crystal, system, functional, remark, ε(0/-1) − E_VBM at ΔV/V = +1.5% (hydrostatic) [eV], "charge transition level ε(0/-1) relative to the VBM at +2% biaxial strain in the (001) plane, most favorable defect orientation [eV]", "thermodynamic transition level (0/-1) relative to the valence band maximum, uniaxial stress along [110] giving -1% strain, energetically preferred orientation [eV]", "thermodynamic transition level (0/-1) relative to the valence band maximum, uniaxial stress along [110] giving +1% strain, energetically preferred orientation [eV]"
sphalerite ZnSe, "zinc vacancy, lowest formation energy configuration for each q", HSE06, a charge isn't stable at this strain; not checked against measurements, 0.757, 0.725, 0.673, 0.692